When SnGe2O6 (Ima2) (on the lattice of SnSi2O6) is calculated with r2SCAN (remark: without LO-TO splitting), the highest zone-center phonon frequency is 1057 cm-1.

When Ga4BiAs3 (P-43m) is calculated with r2SCAN (remark: without LO-TO splitting), the highest zone-center phonon frequency is 244 cm-1.